{"compound": "AlN", "system": "complex formed by a magnesium-for-aluminum substitution and the nitrogen vacancy, lowest-energy configuration for each charge state", "method": "HSE06", "remark": "not checked against measurements", "lowest principal value of the force dipole tensor at defect charge q = +2, Fermi level at the top of the valence band (positive when it dilates the crystal) [eV]": 8.9, "intermediate principal value of the elastic dipole tensor (positive = expansive) for charge state +2, Fermi level at the VBM [eV]": 11.5, "highest elastic dipole principal value for the defect with charge +2, Fermi level at the top of the valence band (expansion positive) [eV]": 22.6}
{"compound": "α-quartz SiO2", "space_group": "P3221", "system": "complex formed by an arsenic-for-silicon substitution and a boron-for-silicon substitution, lowest-energy configuration for each charge state", "method": "DD-r2SCAN", "remark": "the supercell may bias an open shell's anisotropy; not checked against measurements", "lowest principal value of the force dipole tensor at defect charge q = +1, Fermi level at the top of the valence band (positive when it dilates the crystal) [eV]": -5.8, "intermediate principal value of the elastic dipole tensor (positive = expansive) for charge state +1, Fermi level at the VBM [eV]": -4.9, "highest elastic dipole principal value for the defect with charge +1, Fermi level at the top of the valence band (expansion positive) [eV]": -3.6}
{"compound": "Si", "system": "indium interstitial, lowest-energy state along the hop path", "method": "HSE06", "remark": "a rival form or path lies close; the same calculation in r2SCAN missed its lab check", "lowest principal value of the force dipole tensor at defect charge q = +1, Fermi level at the top of the valence band (positive when it dilates the crystal) [eV]": 9.4, "intermediate principal value of the elastic dipole tensor (positive = expansive) for charge state +1, Fermi level at the VBM [eV]": 9.4, "highest elastic dipole principal value for the defect with charge +1, Fermi level at the top of the valence band (expansion positive) [eV]": 19.6}
{"compound": "wurtzite BeO", "system": "fluorine interstitial, lowest-energy state along the hop path", "method": "HSE06", "remark": "a rival form or path lies close; not checked against measurements", "lowest principal value of the force dipole tensor at defect charge q = -1, Fermi level at the top of the valence band (positive when it dilates the crystal) [eV]": 17.2, "intermediate principal value of the elastic dipole tensor (positive = expansive) for charge state -1, Fermi level at the VBM [eV]": 19.8, "highest elastic dipole principal value for the defect with charge -1, Fermi level at the top of the valence band (expansion positive) [eV]": 19.8}
{"compound": "polar orthorhombic HfO2", "space_group": "Pca21", "system": "magnesium interstitial, lowest-energy state along the hop path", "method": "r²SCAN", "remark": "not checked against measurements", "lowest principal value of the force dipole tensor at defect charge q = +2, Fermi level at the top of the valence band (positive when it dilates the crystal) [eV]": 13.4, "intermediate principal value of the elastic dipole tensor (positive = expansive) for charge state +2, Fermi level at the VBM [eV]": 17.0, "highest elastic dipole principal value for the defect with charge +2, Fermi level at the top of the valence band (expansion positive) [eV]": 33.5}
{"compound": "GaP", "system": "hydrogen interstitial, lowest-energy configuration for each charge state", "method": "r²SCAN", "remark": "not checked against measurements", "lowest principal value of the force dipole tensor at defect charge q = -1, Fermi level at the top of the valence band (positive when it dilates the crystal) [eV]": -0.1, "intermediate principal value of the elastic dipole tensor (positive = expansive) for charge state -1, Fermi level at the VBM [eV]": 2.0, "highest elastic dipole principal value for the defect with charge -1, Fermi level at the top of the valence band (expansion positive) [eV]": 2.0}
{"compound": "4H-SiC", "space_group": "P63mc", "system": "selenium-for-carbon substitution, lowest-energy configuration for each charge state", "method": "DD-r2SCAN", "remark": "not checked against measurements", "lowest principal value of the force dipole tensor at defect charge q = +1, Fermi level at the top of the valence band (positive when it dilates the crystal) [eV]": 16.9, "intermediate principal value of the elastic dipole tensor (positive = expansive) for charge state +1, Fermi level at the VBM [eV]": 21.4, "highest elastic dipole principal value for the defect with charge +1, Fermi level at the top of the valence band (expansion positive) [eV]": 22.8}
{"compound": "CaF2", "space_group": "Fm-3m", "system": "interstitial H next to interstitial H, in its lowest form at each charge", "method": "DD-r2SCAN", "remark": "not checked against measurements", "algebraically smallest eigenvalue of Pij, the elastic dipole tensor, in the 0 charge state (positive if the crystal expands) [eV]": 2.2, "median of the three elastic dipole tensor eigenvalues for the defect with charge 0 (positive when the crystal tends to expand) [eV]": 3.1, "maximum eigenvalue of the elastic dipole tensor Pij for q = 0 (positive = expansive) [eV]": 3.1}
{"compound": "sapphire (Al2O3)", "system": "zinc-for-aluminum substitution, lowest-energy configuration for each charge state", "method": "HSE06", "remark": "the supercell may bias an open shell's anisotropy; not checked against measurements", "algebraically smallest eigenvalue of Pij, the elastic dipole tensor, in the 0 charge state (positive if the crystal expands) [eV]": 4.5, "median of the three elastic dipole tensor eigenvalues for the defect with charge 0 (positive when the crystal tends to expand) [eV]": 7.6, "maximum eigenvalue of the elastic dipole tensor Pij for q = 0 (positive = expansive) [eV]": 9.5}
{"compound": "zinc-blende BAs", "system": "arsenic vacancy, lowest-energy configuration for each charge state", "method": "DD-r2SCAN", "remark": "the same atoms are lower as another defect; not checked against measurements", "algebraically smallest eigenvalue of Pij, the elastic dipole tensor, in the 0 charge state (positive if the crystal expands) [eV]": -4.5, "median of the three elastic dipole tensor eigenvalues for the defect with charge 0 (positive when the crystal tends to expand) [eV]": -2.9, "maximum eigenvalue of the elastic dipole tensor Pij for q = 0 (positive = expansive) [eV]": 2.3}
{"compound": "cubic Y2O3", "space_group": "Ia-3", "system": "F on O's site next to a vacancy of O, in the lowest form on its migration path", "method": "HSE06", "remark": "a rival form or path lies close; not checked against measurements", "lowest principal value of the force dipole tensor at defect charge q = +1, Fermi level at the top of the valence band (positive when it dilates the crystal) [eV]": 1.4, "intermediate principal value of the elastic dipole tensor (positive = expansive) for charge state +1, Fermi level at the VBM [eV]": 3.2, "highest elastic dipole principal value for the defect with charge +1, Fermi level at the top of the valence band (expansion positive) [eV]": 3.3}
{"compound": "MnP-type NiSi", "system": "arsenic-for-silicon substitution", "method": "RPBE", "remark": "not checked against measurements", "lowest eigenvalue of the elastic dipole tensor (positive for lattice expansion) [eV]": 3.2, "middle principal value of the elastic dipole tensor Pij (positive = expands the crystal) [eV]": 4.3, "highest principal component of the elastic dipole tensor, P_max (positive for expansion of the host) [eV]": 4.7}